First-principles data

At the DFT-PBEsol level, ordered K<sub>2</sub>Te<sub>0.5</sub>Se<sub>0.5</sub> in P4/mmm, #123 shows a Hill-averaged shear modulus G<sub>H</sub> of 7.70 GPa, a VRH Young's modulus of 19.85 GPa, an elastic stiffness coefficient c<sub>11</sub> of 25.52 GPa, an elastic stiffness coefficient c<sub>12</sub> of 11.14 GPa and an elastic stiffness coefficient c<sub>13</sub> of 9.98 GPa.
At the PET-OMAD-S (machine-learned potential) level, K2CdBr3Cl in Cm shows a Hill-averaged shear modulus G<sub>H</sub> of 7.96 GPa, a VRH Young's modulus of 20.41 GPa, a highest Gamma-point phonon wavenumber of the calculated cell of 214.1 cm^-1, a mixing energy relative to K<sub>2</sub>CdBr<sub>4</sub> and K<sub>2</sub>CdCl<sub>4</sub> in the C2/m structure of 3.738 meV atom⁻¹, a Voigt-Reuss-Hill Poisson ratio ν<sub>VRH</sub> of 0.282 and a v<sub>L</sub> (polycrystal) of 2.694 km s⁻¹.